Calculated properties

Compound; Space group; Case; Method; Remark; Result
orthorhombic distrontium silicate (Sr2SiO4); Fddd; calculated at 300 K; r²SCAN; -; "phonon thermal conductivity (κph) 4.5 W/(m K); monoisotopic lattice thermal conductivity 4.5 W/(m K); lattice thermal conductivity κL for 100 nm grains 3.4 W/(m K); lattice thermal diffusivity αL 2.2 mm²/s; volumetric specific heat at constant volume 2.05 MJ/(m³ K); specific-heat-weighted anharmonic phonon linewidth in percent of frequency 2.4"
orthorhombic CaCu2O4; Pmna; electron transport; r2SCAN + SOC; The undoped crystal's own electrons and holes change the coefficient by 10 μV/K or more up to 10¹⁸ per cm³ at 900 K, and the second set's often at heavier doping and lower temperature too. Those values hang on the gap, and on giving electrons and holes the same relaxation time. r2SCAN usually makes a gap too narrow. HSE06 gives these bands a gap of 2.52 eV; "thermopower S with 1e+18 carriers/cm³ at 900 K -538 μV K⁻¹; thermopower S with 1e+19 carriers/cm³ at 900 K -610 μV K⁻¹; thermopower S with 1e+20 carriers/cm³ at 900 K -422 μV K⁻¹; thermopower S with 1e+21 carriers/cm³ at 900 K -225 μV K⁻¹"
rhombohedral Br8K6Sn; R-3; -; r2SCAN+rVV10; -; "averaged K self-IFC 28 N/m; averaged Sn self-IFC 66 N/m; averaged Br self-IFC 33 N/m"
cubic Cs2Po; Fm-3m; -; r2SCAN+rVV10; -; "upper limit of the phonon spectrum 82 cm^-1; highest longitudinal-optic mode frequency at the Brillouin zone centre 82 cm^-1; first moment of the normalized phonon density of states 48 cm^-1; Debye temperature from the mean phonon frequency 92 K; widest phononic band gap 0 cm^-1; ZPVE 9.0 meV/atom"